Computed values

B3LYP-D4/C-PCM gives the second transition state in the aqueous cleavage of the Si-O bond of Si(OSiH3)(OH)2-OH (a cluster model of SiO2) by water (helped by H3PO4) (3 further explicit waters, etchant at 1 mol/L, associative path; at this point: Si-O breaks and 2 H transfers) a r(Si–O_leaving) of 1.953 Å and an unsigned wavenumber of the imaginary mode of 543 cm-1.